Simulation summary

Calculations on the gas-phase dissociative ionization e⁻ + SbMe2(OiPr) → SbMe(OiPr) + CH3⁺ + 2 e⁻ with B2GP-PLYP-D3(BJ)//ωB97X-D3(BJ) (remark: not checked against measurements) yield a thermochemical threshold at 0 K of 12.22 eV.
Calculations on the gas-phase ion-pair formation e⁻ + FeCpEt(CO)2 → FeCpEt(CO)⁻ (rearranged) + CO⁺ + e⁻ with B2GP-PLYP-D3(BJ)//ωB97X-D3(BJ) (remark: not checked against measurements; the double hybrid and the other functionals disagree; spin-contaminated) yield a thermochemical threshold at 0 K of 15.64 eV.